Simulation summary

With PBE+SOC, we obtain for a freestanding sheet of Nb2CO2 an electronic density of states near the Fermi level (within about 0.2 eV) of 0.201 states/eV per atom.
With LDA, we obtain for L12 HfIr3 an electronic density of states near the Fermi level (within about 0.2 eV) of 0.725 states/eV per atom and a Fermi velocity averaged over the Fermi surface of 4.873 10⁵ m/s.